First-principles data

[r2SCAN+rVV10] bare ruthenium(0001), reaction Hf(MeCp)2Me(OMe) → Hf(MeCp)2(OMe)* + Me* (Hf(MeCp)2Me(OMe) = methoxo(methyl)bis(methylcyclopentadienyl)hafnium) at a full inhibitor layer of bis(dimethylamino)dimethylsilane (bound by SiMe2(NMe2)2 → SiC6H17N2* + ½ H2; 1.9 per nm²), 1.57 nm² of surface per supercell (remark: an unconfirmed saddle; the inhibitors move aside, over an unknown barrier): reacting Hf-C distance at the transition state = 3.31 Å, reacting C-Ru distance at the transition state = 2.23 Å
[a mean-field microkinetic model on optB88-vdW//rev-vdW-DF2 (worse than guessing on published processes)] thermal ALD of IrSi on Si-terminated IrSi(011) (b < a < c setting) using sequential IrH(PF3)4, SiHCl3 and H2 pulses, doses: 10 Pa for 2 s then 100 Pa for 10 s then 100 Pa for 10 s, with 5 s purges (remark: this model missed its lab check; growth from the precursor alone may be false; some by-products' volatility is assumed; saturation is unsure, as dense layers rebuild the surface; no growth of IrSi, with solid IrP2 favoured; that may be false, as this functional puts deposition too far uphill): net Ir growth per cycle (100 °C) = 0.00 atoms/nm², net Si growth per cycle (100 °C) = 0.00 atoms/nm²
[rev-vdW-DF2] reaction Cu(acac)2* → Cu(acac)* + acac* on Al-terminated θ-CuAl2(001) precovered with 5.5 CH3 per nm², 1.83 nm² cell, acac: acetylacetonate (remark: this method missed its lab check on clean surfaces' barriers; a bond is so stretched that an adsorbate may be little more than its pieces; the layer rearranges into a higher form than its reference, and a lower one may exist; the saddle has no imaginary mode on a rigid slab; the surface itself rearranges): activation barrier from the adsorbed reactant = 0.52 eV
[DFT-r2SCAN] O vacancy near the interface of Al2O3 on cation-terminated In0.5Ga0.5As(001), 5.8 Å into the amorphous Al2O3 from interface 2, the lower cation-terminated (001) face of In0.5Ga0.5As against Al2O3, at a site bonded to 3 Al (remark: one site in one model; a metastable level in HSE06; a nearby site is lower; a lower state of another sort isn't counted; not converged with the cell's size; a lower structure may be missing; the same calculation in HSE06 missed its lab check): transition level above valence band of In0.5Ga0.5As (+2/+1) = 0.11 eV
[ωB97M-V//PBE0-D3(BJ)] gas-phase reaction BMe2(NMe2) → BHMe2 + MeN=CH2 (remark: not checked against measurements): reaction enthalpy at 298 K = 228.0 kJ/mol, Gibbs energy of reaction at 298 K and 1 bar = 175 kJ/mol, Gibbs energy of reaction at 500 K and 1 bar = 139 kJ/mol, Gibbs energy of reaction at 700 K and 1 bar = 103 kJ/mol
[DFT-r2SCAN] an O vacancy with 2 La in place of 2 Hf beside it near the interface of amorphous HfO2 on amorphous InGaZn4O7, 0.2 Å into the amorphous HfO2 from interface 1 (remark: one site in one model; shallow levels aren't counted): stable charge with the Fermi level at the VBM of amorphous InGaZn4O7 = 2 e, stable charge with the Fermi level at the CBM of amorphous InGaZn4O7 = 0.00 e
[r2SCAN on HSE06 geometries] magnesium monoxide, O-site N, charge +1, spin 1, about D3d symmetry, nucleus: O with 6 Mg at 2.09 to 2.11 Å, 5.94 Å from the atom with the most spin, mean of 6 alike (remark: in a test radical the isotropic part was over 25% off the all-electron value): isotropic ¹⁷O hyperfine coupling a = -0.37 MHz, axial ¹⁷O hyperfine coupling b (A∥ = a + 2b) = -0.43 MHz
[r2SCAN+rVV10] polar o-phase (Pca21) ZrO2 (101) film with 8 layers of metal ions and vacuum on both sides, spontaneous polarization along c, (1×2) supercell, 1 O²⁻/74 Å² shifted from the − face to the + face (remark: not checked against measurements): change from the bulk in the spacing between cation layers 1 and 2 (counted from the polarization's positive face) = -19.4 %, change from the bulk in the spacing between cation layers 2 and 3 (counted from the polarization's positive face) = 7.5 %, change from the bulk in the spacing between cation layers 3 and 4 (counted from the polarization's positive face) = -2.3 %, change from the bulk in the spacing between cation layers 4 and 5 (counted from the polarization's positive face) = 0.3 %, change from the bulk in the spacing between cation layers 5 and 6 (counted from the polarization's positive face) = -0.6 %, change from the bulk in the spacing between cation layers 6 and 7 (counted from the polarization's positive face) = 3.6 %
[harmonic transition-state theory on optB88-vdW//rev-vdW-DF2] step Si2H6* + F* → SiH3SiH2* + HF* on the Ru/Si-terminated (110) facet of RuSi in the CsCl structure (remark: the same calculation in rev-vdW-DF2 missed its lab check on barriers; an adsorbate has partly split): log10 of the forward rate constant in s⁻¹ (200 °C, per site at unit coverages) = -2.0, log10 of the forward rate constant in s⁻¹ (300 °C, per site at unit coverages) = 0.7, log10 of the forward rate constant in s⁻¹ (400 °C, per site at unit coverages) = 2.6
[DFT-r2SCAN] Cu (Fm-3m), B migration by the interstitial mechanism, at the highest saddle for diffusion in three dimensions, B next to 6 Cu: shortest B-Cu distance = 1.82 Å, distance of B from the nearest ideal Cu site = 1.27 Å, length of B's hop = 2.53 Å
[DFT-r2SCAN] 4H-carborundum, Ag interstitial defect, spin state with total moment 1 μB for defect charge 0 and 0 μB for defect charge -1, metastable form of the defect at charge 0 (remark: one charge is never the lowest (negative U); from an extrapolated curve; such barriers missed their lab check, and real ones can be far lower): classical capture barrier from the configuration-coordinate curves (hole capture at charge -1) = 1.31 eV
[transition-state theory on ωB97M-V//r2SCAN+rVV10] a-SiO2 slab with 4.1 surface OH per nm², reaction O-H* + Hf(MeCp)2Me(OMe) → O-Hf(MeCp)2(OMe)* + CH4 (Hf(MeCp)2Me(OMe) = methoxo(methyl)bis(methylcyclopentadienyl)hafnium) at a full inhibitor layer of trimethoxy(propyl)silane (bound by Si(nPr)(OMe)3 + H* → SiC5H13O2* + CH4O; 2.8 per nm²), less one molecule per cell,, surface cell area 1.45 nm², p = 10 Pa (remark: not checked against measurements; an unconfirmed saddle; one patch of a glass that a learned potential made; the slab has a lower form; with estimated vibrations): log10 of the rate constant of the reaction from the adsorbed state in s⁻¹ (250 °C) = 1.5
[DFT-r2SCAN] glassy InGaZnO4, In atom (bonded to 5 O; to 6 O without the defect; 2.34 Å from the defect) at an O vacancy (charge +2; the missing O was bonded to 2 In and 2 Zn; nearest metals Zn at 2.1 Å, In at 2.3 Å, In at 2.4 Å, Zn at 2.6 Å and Ga at 3.2 Å) (remark: such values missed their lab check, which had only other elements; a learned potential made the glass): quadrupole coupling C_Q of ¹¹⁵In = -116 MHz, field-gradient asymmetry η = 0.89
[DFT-r2SCAN] amorphous InGaO_x (In/Ga = 1/2), In atom (bonded to 6 O; 2.12 Å from the defect) at an O vacancy (charge +2; the missing O was bonded to 1 In and 2 Ga; nearest metals Ga at 2.1 Å, In at 2.1 Å, Ga at 2.2 Å, Ga at 2.6 Å and Ga at 3.4 Å) (remark: such values missed their lab check, which had only other elements; a learned potential made the glass; includes a lasting rearrangement of the glass): quadrupole coupling C_Q of ¹¹⁵In = -109 MHz, field-gradient asymmetry η = 0.55
[RPBE//PBE0-D3(BJ)] gas-phase reaction Al(CH3CH(CH2)CH3)2(CH3O) → Al(CH3O) + CH3CH(CH3)CH2CH2CH(CH3)CH3 (remark: not checked against measurements): reaction enthalpy at 298 K = 49.2 kJ/mol
[DFT-r2SCAN] (2×1)-reconstructed germanium (100) surface with one chlorine atom bonded to each dimer atom, recoil ejection of GeCl from the surface, center-of-mass impulse on GeCl along the outward normal, with its Ge atom 2.03 Å below the highest atom and 3 Ge-Ge bonds to the substrate, cell area 1.28 nm², T = 0 K (remark: on a coarse k-mesh that may miss the band edges): computed band gap of the slab (before the kick) = 1.35 eV
[DD-PBE0] an O vacancy in amorphous In-Zn oxide (In:Zn = 1:1), Fermi level at the conduction band minimum, against ½O2 (remark: a learned potential made the glass; not checked against measurements): standard deviation over sites of the formation energy (charge +2) = 0.66 eV
[a collision-limit estimate on CCSD(T)//PBE0-D3(BJ)] gas-phase reaction [CdH2]2 → 2 CdH2 (remark: not checked against measurements; the dimer is a loose pair): log10 of an upper bound on the high-pressure rate constant in s⁻¹ (200 °C) = 12.1, log10 of an upper bound on the high-pressure rate constant in s⁻¹ (300 °C) = 12.5, log10 of an upper bound on the high-pressure rate constant in s⁻¹ (400 °C) = 12.7
[B2GP-PLYP-D3(BJ)//ωB97X-D3(BJ)] dissociation of AlCl2(NC4H8) into AlCl(NC4H8) and Cl in the gas phase, ligand: pyrrolidino (remark: not checked against measurements): bond dissociation energy at 0 K = 5.05 eV
[RPBE//rev-vdW-DF2] *SiHF → *SiF + *H on NiSi2(111) (Si-terminated): activation barrier from the adsorbed reactant = 0.44 eV
[ωB97M-V//ωB97X-D3(BJ)] the gas-phase dissociative electron attachment e⁻ + CuF(NH2) → Cu(NH2) + F⁻ (remark: not checked against measurements; the double hybrid and the other functionals disagree): thermochemical threshold energy at 0 K = 0.89 eV
[BEEF-vdW on rescaled rev-vdW-DF2 geometries] S substituting for one Mo atom 0.7 Å beneath the stepped Mo(321) surface (remark: the same calculation in rev-vdW-DF2 missed its lab check on pure metals): substitution energy (S taken from gaseous H2S minus H2, Mo returned to solid Mo) = -1.32 eV, segregation energy (from the like site 4.0 Å deep, negative if this site is favored) = -2.80 eV
[DFT-r2SCAN] amorphous GaZnO_x (Ga/Zn = 1/5), Zn atom (bonded to 4 O; to 3 O without the defect; 2.71 Å from the defect) at an O vacancy holding one H (charge -1; as H on metal; the missing O was bonded to 1 Ga and 2 Zn; nearest metals Zn at 1.8 Å, Zn at 2.1 Å, Zn at 2.7 Å, Zn at 2.7 Å and Ga at 2.9 Å) (remark: not checked against measurements; a learned potential made the glass; metals trap two of the electrons, and in HSE06 such forms are almost never as stable as charge +1; without the cell's charged background, about 0.2 eV higher per unit of positive charge; with the core hole its sign may differ): initial-state Zn 1s binding-energy shift (relative to its element's mean in the defect-free film) = 0.32 eV, initial-state Zn 1s binding-energy shift (relative to the same atom without the defect) = -0.92 eV
[r2SCAN+rVV10] wurtzite-type AlN with calcium substituted on 4.17% and vanadium on 2.08% of the cation sites, zero pressure, one Al45Ca2VN48 SQS: effective coordination number of N = 3.9, mean bond length of N = 1.893 Å
[rev-vdW-DF2] B in place of one Al atom 1.1 Å below the Al-terminated Al3Ti(110) surface, B relaxes off the site (remark: this method missed its lab check on pure metals): substitution energy (B taken from gaseous BH3 minus 3/2 H2, Al returned to solid Al) = 0.94 eV, segregation energy (from the like site 4.0 Å deep, negative if this site is favored) = 0.60 eV
[rev-vdW-DF2//r2SCAN+rVV10] a-Si3N4 surface bearing 4.3 NH2 groups and 4.3 NH groups per nm², reaction [C11H19O2]* + RuO4 → [C11H19O2]O2RuO2* at a full inhibitor layer of 2,2,6,6-tetramethyl-3,5-heptanedione (enol) (bound by Hthd + NH2* → C11H19O2* + NH3; 1.7 per nm²), 1.16 nm² of surface per supercell (remark: not checked against measurements; its edge-sharing tetrahedra may be unusually reactive; one patch of a glass that a learned potential made; the slab has a lower form): transition-state energy (relative to the separated reactants) = 0.66 eV, reaction energy (from the separated reactants to the adsorbed products) = -0.35 eV
[r2SCAN on r2SCAN+rVV10 geometries] clean (110) surface of tantalum, surface Ta atom (bonded to 10 Ta, and to O and C of the adsorbate; level with the adsorbate-free surface's top heavy atom) beside reacted acetic acid (split into C2H3O (on Ta) and OH (on Ta)), adsorbed at a surface density of 0.81 × 10¹⁴ per cm² (remark: other products may be lower): Bader charge of Ta (ground state) = 0.35 e, Bader charge of Ta (with the core hole, counting its charge) = -0.36 e
[r2SCAN + Boltzmann transport with a constant mean free path] CaCuIn2 (Cmcm), relaxed using the r2SCAN functional, a the shortest axis and b the longest (remark: this method missed its lab check): ordinary weak-field Hall coefficient at 295 K (negative if electron-like) (field along a) = -3.14 ×10⁻¹⁰ m³/C, ordinary weak-field Hall coefficient at 295 K (negative if electron-like) (field along b) = 3.23 ×10⁻¹⁰ m³/C, ordinary weak-field Hall coefficient at 295 K (negative if electron-like) (field along c) = 2.58 ×10⁻¹⁰ m³/C, ordinary weak-field Hall coefficient at 295 K (negative if electron-like) (averaged over directions) = 0.891 ×10⁻¹⁰ m³/C
[DFT-r2SCAN] gold (Fm-3m), H at a vacancy trap site, H adjacent to 3 Au: vibrational energy ħω of H in the fixed host (lowest of three modes) = 99 meV, vibrational energy ħω of H in the fixed host (middle of three modes) = 101 meV, vibrational energy ħω of H in the fixed host (highest of three modes) = 101 meV
[DFT-r2SCAN] amorphous In-Ga-Zn oxide (In:Ga:Zn = 1:3:2), O atom (bonded to 1 In, 1 Ga and 1 Zn; 3.77 Å from the defect) at an O vacancy (charge 0; the missing O was bonded to 2 In, 1 Ga and 1 Zn; nearest metals In at 1.8 Å, In at 1.9 Å, Ga at 2.2 Å, Zn at 2.5 Å and Ga at 3.6 Å) (remark: not checked against measurements; a learned potential made the glass; with the core hole its sign may differ): initial-state O 1s binding-energy shift (relative to its element's mean in the defect-free film) = -0.37 eV, initial-state O 1s binding-energy shift (relative to the same atom without the defect) = -0.23 eV
[r2SCAN on r2SCAN+rVV10 geometries] methylated silica glass (SiCOH) with equal numbers of methyl groups and Si atoms (simulation cell Si22C22O33H66), reaction Si-O + NH3 → Si-NH2 + H-O of one molecule with one Si-O bond, single typical site: bond length 1.62 Å, Si under attack with 3 O and 1 C neighbors, departing O with 2 Si neighbors and a bond angle of 150° (remark: barely checked against measurements; the glass is a bond-switching model; probably about 0.2 eV too low, to judge by coupled cluster on molecules): transition-state energy (relative to the free gas and the empty glass) = 1.68 eV, activation barrier (from the molecule's lowest state beside the bond) = 1.68 eV
[r2SCAN+rVV10] SiH4 on the bare (0001) facet of hexagonal La2O3, molecular adsorption, coverage 0.83 nm⁻² (remark: not checked against measurements): adsorption energy (negative if bound) = -0.57 eV